[r2SCAN-D4//ωB97X-D3(BJ)] gas-phase ion-pair formation e⁻ + SnH2(NMe2) → SnH(NMe2)⁺ + H⁻ + e⁻ (remark: not checked against measurements): thermochemical threshold energy at 0 K = 8.52 eV
[RPBE//rev-vdW-DF2] dissociation of adsorbed SiH3SiH2SiH2 into adsorbed SiH3SiH2 and SiH2 on the Si-terminated CoSi2(111) surface (remark: a pose with a barely broken bond is lower): activation barrier from the adsorbed reactant = 0.24 eV
[r2SCAN with semicore states] InGaZnO4 in a low-density amorphous state at 4.75 g/cm³, O atom (bonded to 1 In and 2 Zn at 1.87 to 2.04 Å), pristine, quenched model 5 (remark: such values missed their lab check; a learned potential made the glass): quadrupole coupling C_Q of ¹⁷O = 5.42 MHz
[r2SCAN+rVV10] H-terminated Si(100)-(2×1) (one H per dimer atom), Cl atom (bonded to Hf; one of 4 alike) of intact adsorbed HfCl4, at a coverage of 0.85/nm²: bond length Cl-Hf = 2.32 Å, height above the adsorbate-free surface's top heavy atom = 4.0 Å
[r2SCAN+rVV10] OH-covered a-SiO2 with 4.1 OH nm⁻², reaction O-H* + O-Ru(EtCp)* → (O)2Ru* + EtCpH (later ligand exchange; following O-H* + Ru(EtCp)(dmpd) → O-Ru(EtCp)* + Hdmpd; the grafted Ru is bonded to one O and one OH of the surface; dmpd = 2,4-dimethylpentadienyl), 1.45 nm² surface cell (remark: not checked against measurements; may be largely strain; one patch of a glass that a learned potential made): reaction energy (to the separated products) = 4.02 eV, reaction energy (to the adsorbed products, before desorption) = 0.63 eV, desorption energy of the gaseous product = 3.39 eV
[transition-state theory on rev-vdW-DF2//r2SCAN+rVV10] bare tungsten(110), reaction APTES → Si(OEt)2(C3H8N)* + OEt* (APTES = (3-aminopropyl)triethoxysilane), 1.13 nm² surface unit cell, gas-phase pressure of 10 Pa (remark: this method missed its lab check on sticking probabilities): log10 of the net rate per site in s⁻¹, ignoring competing reactions (150 °C) = 4.2, log10 of the net rate per site in s⁻¹, ignoring competing reactions (250 °C) = 4.2, log10 of the net rate per site in s⁻¹, ignoring competing reactions (350 °C) = 4.2, log10 of the net rate per site in s⁻¹, ignoring competing reactions (450 °C) = 4.1
[PBE0-D3(BJ)//ωB97X-D3(BJ)] gas-phase ion-pair formation e⁻ + Nb(NtBu)Br → Nb(NtBu)⁺ + Br⁻ + e⁻ (remark: not checked against measurements): thermochemical threshold energy at 0 K = 7.25 eV
[rev-vdW-DF2//r2SCAN+rVV10] amorphous HfO2 film surface with an areal OH density of 6.7/nm², methoxo(methyl)bis(methylcyclopentadienyl)hafnium adsorbed on a full inhibitor layer of trimethoxy(propyl)silane (bound by Si(nPr)(OMe)3 + H* → SiC5H13O2* + CH4O; 2.5 per nm²), less one molecule per cell,, 1.19 nm² supercell (remark: not checked against measurements; one patch of a glass that a learned potential made): molecular adsorption energy (negative if bound) = -0.97 eV
[PBE0-D3(BJ)//ωB97X-D3(BJ)] gas-phase dissociative ionization e⁻ + CF2=CH → CF2⁺ + CH + 2 e⁻, parent molecule: 2,2-difluorovinyl radical (remark: not checked against measurements): thermochemical threshold energy at 0 K = 16.42 eV
[r2SCAN with semicore states] amorphous indium gallium oxide with an atomic In:Ga ratio of 2:1, O atom (bonded to 1 In and 2 Ga at 1.86 to 2.05 Å), pristine, quenched model 2 (remark: such values missed their lab check; a learned potential made the glass): quadrupole coupling C_Q of ¹⁷O = 5.58 MHz
[r²SCAN] non-crystalline In–Ga–Zn oxide with [In]:[Ga]:[Zn] = 1:1:4, In atom (bonded to 5 O; 2.91 Å from the defect) at interstitial H (charge -1; as H on metal; nearest metals Zn at 1.7 Å, In at 1.9 Å, Zn at 2.5 Å, In at 2.9 Å and Zn at 3.2 Å) (remark: not checked against measurements; a learned potential made the glass; usually not the lowest form at this charge; without the cell's charged background, about 0.2 eV higher per unit of positive charge; with the core hole its sign may differ): initial-state In 1s binding-energy shift (relative to its element's mean in the defect-free film) = -0.10 eV, initial-state In 1s binding-energy shift (relative to the same atom without the defect) = 0.14 eV
[transition-state theory on r2SCAN+rVV10] amorphous Al2O3 film surface with an areal OH density of 7.2/nm², reaction O-H* + Mo(NMe2)4 → O-Mo(NMe2)3* + HNMe2 (Mo(NMe2)4 = tetrakis(dimethylamido)molybdenum) at a full inhibitor layer of aniline (bound by aniline + OH* → C6H6N* + H2O; 4.5 per nm²), less one molecule per cell,, 1.11 nm² surface unit cell, gas-phase pressure of 10 Pa (remark: not checked against measurements; from a constrained structure, not a true saddle; one patch of a glass that a learned potential made; the slab has a lower form; with estimated vibrations): log10 of the prefactor of the reaction from the adsorbed state in s⁻¹ (250 °C) = 9.4, log10 of the rate constant of the reaction from the adsorbed state in s⁻¹ (250 °C) = -36.6
[ωB97X-D3(BJ)] gaseous Al(NEt2)2⁻, singlet, anion of: bis(diethylamido)aluminium: Al-N distance (center to ligand) = 1.893 Å, N-Al-N angle = 101 degrees
[rev-vdW-DF2 on r2SCAN+rVV10 geometries] lone platinum (Pt) atom on free-standing pristine graphene, lattice stretched 4% in both in-plane directions (remark: not checked against measurements): barrier to pass through the sheet from where it lands = 6.81 eV
[B2GP-PLYP-D3(BJ)//ωB97X-D3(BJ)] gaseous Mo(NCMe), name: (acetonitrile)molybdenum (remark: not checked against measurements): vertical ionization energy = 7.12 eV, adiabatic ionization energy (the cation is rearranged) = 5.51 eV, vertical electron affinity = 0.55 eV
[B2GP-PLYP-D3(BJ)//ωB97X-D3(BJ)] gaseous LaCp2, name: bis(cyclopentadienyl)lanthanum (remark: not checked against measurements; a ground state's spin is unsure): adiabatic electron affinity = 0.44 eV